Computed values

Compound & Symmetry & System & Theory & Remark & Result \\
\hline
Ge (germanium) & Fd-3m, #227 & N_Ge at the (111) CTB, charge state 0, with its electron or hole retained, as under heavy doping & r2SCAN (VASP) & - & defect relaxation volume away from the fault, in the bulk-like region -21.9 Å³ \\
gaseous GaH3(SMe2) & - & name: (dimethyl sulfide)trihydridogallium & binary-encounter-Bethe (BEB) theory on G0W0 levels//ωB97X-D3(BJ) & not checked against measurements & electron ionization (EI) cross-section peak energy 69 eV \\
β-phase Ga2O3 (C2/m) at a doping level of 3.2×10²¹ cm⁻³ (Mn substituting for 8.33% of the Ga atoms) & - & neutral dopants periodically arranged on C_s sites with 6-fold oxygen coordination, undoped lattice constants from r2SCAN, SOC omitted & TASK on r2SCAN geometries & not checked against measurements; another form is close in energy, and other methods may prefer it; one dopant per cell can't show mixed charge states & free carriers per dopant in the host bands 0.00 \\
GaAs (gallium arsenide) & - & pair made of a zinc substitutional on gallium and hydrogen at an interstitial site, charge 0, atom: As with 1 H at 1.52 Å and 3 Ga at 2.46 Å, 1.5 Å from the defect & r2SCAN ΔSCF & such values missed their lab check; one k-point can split like atoms by about 0.3 eV & As 3d core-level shift relative to the perfect crystal 0.56 eV; initial-state As 3d binding-energy shift with respect to the pristine crystal 0.42 eV; ΔE_B(As 3d) due to final-state effects (vs. the pristine host) 0.14 eV \\
a 6-layer stack of WSe2 in AbA BcB CaC BcB CaC AbA stacking & - & sites lettered from the bottom, anions in capitals & rev-vdW-DF2 with spin-orbit coupling & not checked against measurements & CBM weight on layer 5 from the bottom 11 %; CBM weight on layer 6 from the bottom 2 % \\
the gas-phase dissociative electron attachment e⁻ + Cu(acac)(py) → Cu(py) + acac⁻ & - & acac: acetylacetonato, py: pyridine & r2SCAN-D4//ωB97X-D3(BJ) & not checked against measurements & thermochemical threshold at 0 K 1.45 eV \\
surface step CHCHCHCHCCHCH* → CHCHCHCHC* + C2H2* on aluminum/copper-terminated η2-CuAl(001), cell axes b < c < a & - & - & rev-vdW-DF2 & not checked against measurements & reaction energy for separately adsorbed reactants and products 0.51 eV \\
δ-ZnCl2 cut to expose its (100) plane & - & reaction Zn* + 2 Cl* + SMe2(g) → Zn vacancy + ZnCl2(SMe2)(g) at a top Zn atom (originally bonded to 4 Cl), 1.82 nm² surface cell & r2SCAN+rVV10 & not checked against measurements & total reaction energy per atom removed 1.70 eV \\